First-principles data

Compound & System & Functional & Remark & Molecular desorption activation energy from the local Arrhenius slope at 250 °C [eV] & 150 °C rate constant for desorption as the intact molecule, as log10(k/s⁻¹) & 250 °C rate constant for desorption as the intact molecule, as log10(k/s⁻¹) & 350 °C rate constant for desorption as the intact molecule, as log10(k/s⁻¹) & 450 °C rate constant for desorption as the intact molecule, as log10(k/s⁻¹) \\
\hline
a-HfO₂ with an OH site density of 6.7 sites/nm² & bis(cyclopentadienyl)cobalt adsorbed, 1.19 nm² cell & transition-state theory on HSE06-D3(BJ)//r2SCAN+rVV10 & not checked against measurements; one patch of a glass that a learned potential made & 1.15 & 3.2 & 5.8 & 7.6 & 8.8 \\